First-principles data

r2SCAN+D3(BJ)-ATM+SOC run on scandium carbide Sc2C (P-3m1) finished: N(E) within ~0.4 eV of EF = 0.724 states/eV per atom
SOGGA11 run on γ-Nb4N3 finished: N(E) within ~0.4 eV of EF = 0.403 states/eV per atom
r2SCAN-L run on gold copper gallium sulfide AuCu2GaS4 (I-42m) finished: N(E) within ~0.4 eV of EF = 0.604 states/eV per atom
r2SCAN+SOC run on L12 NbRu3 (Pm-3m), In substituting for Nb, 1 in 8 finished: N(E) within ~0.4 eV of EF = 1.108 states/eV per atom
vdW-DF-C09 run on intermetallic Fe2Co5Ni3 (P3m1), Pt_{Co} defect (site 5 of 5), 20% Pt finished: N(E) within ~0.4 eV of EF = 1.431 states/eV per atom, spin polarization ratio near the Fermi energy = -37.81 %, net spin magnetic moment per cell = 13.36 μB, largest single-site spin moment (m_max) = 2.438 μB
rVV10 run on Rh2Ni2AsP (P4mm), Ir substituting for Rh (next to 1 P), 1 in 8 finished: N(E) within ~0.4 eV of EF = 0.295 states/eV per atom
DFT (PBEsol) run on lanthanum hafnium germanide LaHfGe3 (P6_3/mmc), neutral Va_{Hf} defect, 30-atom cell finished: N(E) within ~0.4 eV of EF = 0.405 states/eV per atom
r2SCAN meta-GGA run on tantalum niobium titanium carbide Ta2Nb2TiC5 (R3m), Zr_{Nb} defect (site 2 of 2), 1 in 8 finished: N(E) within ~0.4 eV of EF = 0.309 states/eV per atom
HSE06 hybrid DFT run on ordered Si0.5Ge0.25Sn0.25 (Pmm2), neutral Va_{Sn} defect (next to 2 Ge and 2 Sn), 32-atom cell finished: N(E) within ~0.4 eV of EF = 0.153 states/eV per atom
HSE06 hybrid DFT run on ZnW17N18 (R3m) (remark: doubtful: the average over energy may be far from the value at the Fermi level itself, and can even change the other way) finished: N(E) within ~0.4 eV of EF = 0.359 states/eV per atom
r2SCAN meta-GGA run on intermetallic Ru2Al3 (I4/mmm), As_{Ru} defect, 1 in 10 finished: N(E) within ~0.4 eV of EF = 0.298 states/eV per atom
DFT (PBEsol) run on intermetallic Ru2RhCo3Al6 (Pm), neutral Al_{Ru} defect (site 1 of 2), 36-atom cell finished: N(E) within ~0.4 eV of EF = 0.340 states/eV per atom
r2SCAN+rVV10 run on Co4Ru2NiPdCu6 (Amm2) finished: N(E) within ~0.4 eV of EF = 0.797 states/eV per atom, spin polarization ratio near the Fermi energy = -30.48 %, largest single-site spin moment (m_max) = 2.084 μB
r2SCAN meta-GGA run on indium sulfide In3S4 (I4_1/amd) finished: N(E) within ~0.4 eV of EF = 0.329 states/eV per atom
r2SCAN meta-GGA run on TaCo2Al (Fm-3m), Cu substituting for Co, 1 in 16 finished: N(E) within ~0.4 eV of EF = 0.273 states/eV per atom, spin polarization ratio near the Fermi energy = 35.14 %, net spin magnetic moment per cell = 15.81 μB, largest single-site spin moment (m_max) = 1.240 μB
DFT (PBEsol) run on intermetallic Pt2AuAg3 (P-3m1), Pb_{Ag} defect, 1 in 18 finished: N(E) within ~0.4 eV of EF = 0.411 states/eV per atom
HSE06 hybrid DFT run on ordered Sn0.4375Ge0.125Si0.4375 (P2), Bi_{Sn} defect (site 4 of 5), 1 in 14 finished: N(E) within ~0.4 eV of EF = 0.163 states/eV per atom
r2SCAN meta-GGA run on intermetallic Ti3RuCu2 (P4/mmm), neutral Va_{Ti} defect (next to 4 Cu and 4 Ru), 24-atom cell finished: N(E) within ~0.4 eV of EF = 0.750 states/eV per atom, spin polarization ratio near the Fermi energy = 7.09 %, largest single-site spin moment (m_max) = 1.031 μB
r2SCAN meta-GGA run on intermetallic ScNbPd14 (P4/mmm), Li_{Pd} defect (site 2 of 5), 1 in 28 finished: N(E) within ~0.4 eV of EF = 0.863 states/eV per atom
DFT (PBEsol) run on Y4SiSb2 (I-42d), Hf substituting for Y, 1 in 16 finished: N(E) within ~0.4 eV of EF = 0.775 states/eV per atom
HISS run on BaAgAlGe2 (I-4m2) finished: N(E) within ~0.4 eV of EF = 0.208 states/eV per atom
HSE06 hybrid DFT run on Ti2WAl (P4/mmm), neutral Al vacancy, 32-atom cell finished: N(E) within ~0.4 eV of EF = 0.527 states/eV per atom
TM run on W3VS7Se (Pm), neutral S vacancy (site 4 of 7), 24-atom cell finished: N(E) within ~0.4 eV of EF = 0.366 states/eV per atom
DFT-LDA run on hafnium zirconium tin selenide Hf2ZrSn2Se10 (P-1), neutral Zr_{Hf} defect, 30-atom cell finished: N(E) within ~0.4 eV of EF = 0.319 states/eV per atom
r2SCAN meta-GGA run on HfTaS2Te2 (P3m1), Br_{Te} defect (next to 3 Ta), 12.5% Br finished: N(E) within ~0.4 eV of EF = 0.391 states/eV per atom
r2SCAN meta-GGA run on Zr3W3Al2C4 (P-3m1) finished: N(E) within ~0.4 eV of EF = 0.356 states/eV per atom
HSE06 hybrid DFT run on intermetallic YbPdCu4 (F-43m), Ni_{Cu} defect, 1 in 16 finished: N(E) within ~0.4 eV of EF = 0.285 states/eV per atom
DFT-LDA run on W2V2S5Te3 (Pm), neutral S-on-W antisite (3-fold site), 24-atom cell finished: N(E) within ~0.4 eV of EF = 0.386 states/eV per atom
HSE06 hybrid DFT run on AlB2-type HfB2, Mn_{Hf} defect, 1 in 8 finished: N(E) within ~0.4 eV of EF = 0.089 states/eV per atom, net spin magnetic moment per cell = 3.551 μB, largest single-site spin moment (m_max) = 3.992 μB
BEEF-vdW run on intermetallic Mg3Cu8In (Cm), neutral Cu_{Mg} defect (next to 12 Cu, 1 In and 3 Mg), 36-atom cell finished: N(E) within ~0.4 eV of EF = 0.379 states/eV per atom
DFT (PBEsol) run on yttrium palladium silicide YPd7Si2 (I4/mmm), neutral Va_{Si} defect, 30-atom cell finished: N(E) within ~0.4 eV of EF = 0.290 states/eV per atom
HSE06 hybrid DFT run on LaFeSi3 (I4mm), neutral Fe vacancy, 25-atom cell finished: N(E) within ~0.4 eV of EF = 0.298 states/eV per atom